{"compound": "O vacancy near the amorphous HfO₂/amorphous In₃GaZn₂O₈ interface", "system": "z = 0.1 Å into amorphous HfO₂, with z = 0 at interface 1", "method": "r2SCAN meta-GGA", "remark": "one site in one model; one charge is only metastable; the defect moves or rebonds away from this site; a lower structure may be missing; the same calculation in HSE06 missed its lab check", "thermodynamic transition level ε(+2/0) relative to the valence band maximum of amorphous In₃GaZn₂O₈ [eV]": 2.01}